Calculations on HfZr3Se8 (P-3m1) with DFT-PBEsol (remark: doubtful: it includes the strain energy of another functional's geometry) yield a mixing enthalpy with respect to P-3m1 HfSe2 and P-3m1 ZrSe2 of 0.509 meV atom⁻¹.